Calculated properties

Within HSE06 (partly with r²SCAN force constants) + T-matrix and Boltzmann transport, Al on Zn's site in ZnInGaO4 (space group R3m) (ordered model, charge +1, no free-carrier scattering, 1e20 defects/cm³) (remark: the same calculation in r2SCAN missed its lab check on dopants that give free carriers; the defect's scattering is probably a little low; the real, disordered material conducts heat much less well) is found to have a lattice thermal conductivity perpendicular to the c axis at 300 K of 25.4 W m-1 K-1 and a phonon thermal conductivity parallel to the c-axis at T = 300 K of 18.5 W m-1 K-1.

Within PBEsol (partly with r²SCAN force constants) + T-matrix and Boltzmann transport, an interstitial arsenic atom (As_i) in 3C-SiC (charge +5, no free-carrier scattering, 1e20 defects/cm³) (remark: the same calculation in r2SCAN missed its lab check on dopants that give free carriers; the defect's scattering is probably a little low; may not be converged in the phonon mesh) is found to have a lattice thermal conductivity at 300 K with defect scattering from force-constant changes only (defect mass neglected) of 183 W m-1 K-1.

Within PBEsol (partly with r²SCAN force constants) + T-matrix and Boltzmann transport, sulfur at the arsenic position (S_As) in ZB GaAs (charge +1, no free-carrier scattering, 1e20 defects/cm³) (remark: the same calculation in r2SCAN missed its lab check on dopants that give free carriers; the defect's scattering is probably a little low) is found to have a LTC at 300 K with a 20 nm boundary MFP of 5.66 W m-1 K-1, a LTC at 300 K with a 100 nm boundary MFP of 12.0 W m-1 K-1 and a LTC at 300 K with a 1000 nm boundary MFP of 22.2 W m-1 K-1.

Within HSE06 (partly with r²SCAN force constants) + T-matrix and Boltzmann transport, gallium at the indium position (Ga_In) in hexagonal InN (neutral, 1e20 defects/cm³, averaged over directions) (remark: the same calculation in r2SCAN missed its lab check) is found to have a lattice thermal conductivity κL at 300 K in the mass-only approximation for defect scattering of 96.5 W m-1 K-1 and a phonon thermal conductivity at 300 K with defect-induced force-constant changes but no mass difference of 109 W m-1 K-1.

Within HSE06 (partly with r²SCAN force constants) + T-matrix and Boltzmann transport, an interstitial boron atom (B_i) in zinc-blende Ge0.5Si0.5 (ordered model, charge +1, no free-carrier scattering, 1e20 defects/cm³) (remark: the same calculation in r2SCAN missed its lab check on dopants that give free carriers; from a small supercell, whose images affect the defect strongly; the real, disordered material conducts heat much less well) is found to have a lattice thermal conductivity at 300 K with defect scattering from force-constant changes only (defect mass neglected) of 84.7 W m-1 K-1.

Within PBEsol (partly with r²SCAN force constants) + T-matrix and Boltzmann transport, boron at the arsenic position (B_As) in cubic InAs (space group F-43m) (charge -2, no free-carrier scattering, 1e20 defects/cm³) (remark: the same calculation in r2SCAN missed its lab check on dopants that give free carriers; the host's gap nearly or wholly closes in this functional) is found to have a lattice thermal conductivity κL at 300 K in the mass-only approximation for defect scattering of 18.5 W m-1 K-1.

Within r²SCAN + T-matrix and Boltzmann transport, carbon at the oxygen position (C_O) in monoclinic HfO2 (threefold O site, charge +4, C relaxed off the site, like an interstitial beside a vacancy, no free-carrier scattering, 1e20 defects/cm³, axes a < b < c) (remark: this method missed its lab check on dopants that give free carriers; the defect's scattering is probably a little low; the host's anharmonic force constants fit less well than usual) is found to have a lattice thermal conductivity κ_lat in the [100] direction at 300 K of 9.13 W m-1 K-1, a lattice thermal conductivity along the b axis at 300 K of 9.88 W m-1 K-1 and a lattice thermal conductivity κL along c* at 300 K of 8.04 W m-1 K-1.

Within PBEsol (partly with r²SCAN force constants) + T-matrix and Boltzmann transport, fluorine on a lattice site (F_Si) in diamond cubic Si (space group Fd-3m) (charge +1, F relaxed off the site, no free-carrier scattering, 1e20 defects/cm³) (remark: the same calculation in r2SCAN missed its lab check on dopants that give free carriers; from a small supercell, whose images affect the defect strongly; rough, as an atom is too loosely held to be harmonic) is found to have a lattice thermal conductivity κL at 300 K in the mass-only approximation for defect scattering of 127 W m-1 K-1 and a phonon thermal conductivity at 300 K with defect-induced force-constant changes but no mass difference of 36.9 W m-1 K-1.

Phosphorus at the silicon position (P_Si) in β-Si3N4 (charge -1, P relaxed off the site, like an interstitial beside a vacancy, no free-carrier scattering, 1e20 defects/cm³, averaged over directions) was studied in PBEsol (partly with r²SCAN force constants) + T-matrix and Boltzmann transport (remark: the same calculation in r2SCAN missed its lab check on dopants that give free carriers; this method makes the pure crystal's conductivity far too high), where its lattice thermal conductivity κL at 300 K in the mass-only approximation for defect scattering equals 162 W m-1 K-1.

Phosphorus at the gallium position (P_Ga) in β-Ga2O3 (space group C2/m) (tetrahedral Ga site, charge +2, no free-carrier scattering, averaged over directions) was studied in PBEsol (partly with r²SCAN force constants) + T-matrix and Boltzmann transport (remark: the same calculation in r2SCAN missed its lab check on dopants that give free carriers; the defect's scattering is probably a little low), where its phonon thermal conductivity at 300 K and a defect density of 1 × 10¹⁷ cm⁻³ equals 17.0 W m-1 K-1, its κ_lat(300 K) at a defect concentration of 1×10¹⁸ cm⁻³ equals 16.9 W m-1 K-1, its lattice thermal conductivity (LTC) with 1 × 10^19 defects/cm^3 at T = 300 K equals 16.6 W m-1 K-1, its lattice heat conductivity for 1 × 10²⁰ defects per cubic centimetre at 300 K equals 14.4 W m-1 K-1 and its lattice thermal conductivity κL (300 K, 1e21 defects/cm³) equals 8.53 W m-1 K-1.

Mo on B's site in zinc-blende BP (space group F-43m) (charge -1, no free-carrier scattering, 1e20 defects/cm³) was studied in PBEsol (partly with r²SCAN force constants) + T-matrix and Boltzmann transport (remark: the same calculation in r2SCAN missed its lab check on dopants that give free carriers; from a small supercell, whose images affect the defect strongly), where its lattice thermal conductivity κL at 300 K in the mass-only approximation for defect scattering equals 151 W m-1 K-1 and its phonon thermal conductivity at 300 K with defect-induced force-constant changes but no mass difference equals 218 W m-1 K-1.

Within HSE06 (partly with r²SCAN force constants) + T-matrix and Boltzmann transport, phosphorus at the nitrogen position (P_N) in wurtzite AlN (neutral, 1e20 defects/cm³) (remark: the same calculation in r2SCAN missed its lab check) is found to have a lattice thermal conductivity perpendicular to the c axis at 300 K of 187 W m-1 K-1 and a phonon thermal conductivity parallel to the c-axis at T = 300 K of 179 W m-1 K-1.

Within PBEsol (partly with r²SCAN force constants) + T-matrix and Boltzmann transport, As on O's site in MgO (space group Fm-3m) (charge +1, 2 unpaired electrons, no free-carrier scattering, 1e20 defects/cm³) (remark: the same calculation in r2SCAN missed its lab check on dopants that give free carriers; leaves out scattering by the defect's spin or reorientation) is found to have a lattice thermal conductivity κL at 300 K in the mass-only approximation for defect scattering of 45.2 W m-1 K-1.

C on Sb's site in AlSb (space group F-43m) (charge -1, no free-carrier scattering, 1e20 defects/cm³) was studied in PBEsol (partly with r²SCAN force constants) + T-matrix and Boltzmann transport (remark: the same calculation in r2SCAN missed its lab check on dopants that give free carriers; the defect's scattering is probably a little low), where its phonon thermal conductivity at 300 K with defect-induced force-constant changes but no mass difference equals 25.3 W m-1 K-1.

Chlorine at the nitrogen position (Cl_N) in BN (space group F-43m) (charge +2, no free-carrier scattering, 1e20 defects/cm³) was studied in r²SCAN + T-matrix and Boltzmann transport (remark: this method missed its lab check on dopants that give free carriers; the defect's scattering is probably a little low), where its LTC at 300 K with a 20 nm boundary MFP equals 55.1 W m-1 K-1, its LTC at 300 K with a 100 nm boundary MFP equals 133 W m-1 K-1 and its LTC at 300 K with a 1000 nm boundary MFP equals 258 W m-1 K-1.

Within r²SCAN + T-matrix and Boltzmann transport, Na on Zn's site in wurtzite ZnO (space group P63mc) (charge -1, no free-carrier scattering, 1e20 defects/cm³, averaged over directions) (remark: this method missed its lab check on dopants that give free carriers; the defect's scattering is probably a little low) is found to have a LTC at 300 K with a 20 nm boundary MFP of 10.0 W m-1 K-1, a LTC at 300 K with a 100 nm boundary MFP of 19.0 W m-1 K-1 and a LTC at 300 K with a 1000 nm boundary MFP of 30.0 W m-1 K-1.

Within HSE06 (partly with r²SCAN force constants) + T-matrix and Boltzmann transport, sulfur on a lattice site (S_C) in cubic diamond (C) (neutral) (remark: the same calculation in r2SCAN missed its lab check; rough, as it's largely extrapolated to long waves; from a small supercell, whose images affect the defect strongly; the force constants are rough) is found to have a lattice thermal conductivity κL (300 K, 1e21 defects/cm³) of 164 W m-1 K-1.

Within r²SCAN + T-matrix and Boltzmann transport, zirconium at the tin position (Zr_Sn) in tetragonal rutile SnO2 (neutral, 1e20 defects/cm³, averaged over directions) (remark: this method missed its lab check) is found to have a LTC at 300 K with a 20 nm boundary MFP of 11.6 W m-1 K-1, a LTC at 300 K with a 100 nm boundary MFP of 22.1 W m-1 K-1 and a LTC at 300 K with a 1000 nm boundary MFP of 34.9 W m-1 K-1.

Within HSE06 (partly with r²SCAN force constants) + T-matrix and Boltzmann transport, hafnium at the gallium position (Hf_Ga) in 3C-GaP (charge +1, no free-carrier scattering, 1e20 defects/cm³) (remark: the same calculation in r2SCAN missed its lab check on dopants that give free carriers; from a small supercell, whose images affect the defect strongly) is found to have a lattice thermal conductivity κL at 300 K in the mass-only approximation for defect scattering of 39.8 W m-1 K-1.

An interstitial aluminum atom (Al_i) in c-In2O3 (charge +3, no free-carrier scattering) was studied in r²SCAN + T-matrix and Boltzmann transport (remark: this method missed its lab check on dopants that give free carriers; the defect's scattering is probably a little low; rough, as it's largely extrapolated to long waves), where its lattice thermal conductivity κL (300 K, 1e21 defects/cm³) equals 4.44 W m-1 K-1.

As on In's site in zinc-blende InP (space group F-43m) (charge +2, no free-carrier scattering, 1e20 defects/cm³) was studied in PBEsol (partly with r²SCAN force constants) + T-matrix and Boltzmann transport (remark: the same calculation in r2SCAN missed its lab check on dopants that give free carriers; the defect's scattering is probably a little low), where its phonon thermal conductivity at 300 K with defect-induced force-constant changes but no mass difference equals 29.5 W m-1 K-1.

Magnesium at the aluminum position (Mg_Al) in zinc-blende AlAs (charge -1, no free-carrier scattering) was studied in r²SCAN + T-matrix and Boltzmann transport (remark: this method missed its lab check on dopants that give free carriers; the defect's scattering is probably a little low), where its phonon thermal conductivity at 300 K and a defect density of 1 × 10¹⁷ cm⁻³ equals 100 W m-1 K-1, its κ_lat(300 K) at a defect concentration of 1×10¹⁸ cm⁻³ equals 99.2 W m-1 K-1, its lattice thermal conductivity (LTC) with 1 × 10^19 defects/cm^3 at T = 300 K equals 89.2 W m-1 K-1, its lattice heat conductivity for 1 × 10²⁰ defects per cubic centimetre at 300 K equals 55.0 W m-1 K-1 and its lattice thermal conductivity κL (300 K, 1e21 defects/cm³) equals 23.3 W m-1 K-1.

Within HSE06 (partly with r²SCAN force constants) + T-matrix and Boltzmann transport, As on Al's site in alpha-Al2O3 (space group R-3c) (charge -2, As relaxed off the site, no free-carrier scattering, 1e20 defects/cm³, averaged over directions) (remark: the same calculation in r2SCAN missed its lab check on dopants that give free carriers) is found to have a lattice thermal conductivity κL at 300 K in the mass-only approximation for defect scattering of 32.1 W m-1 K-1.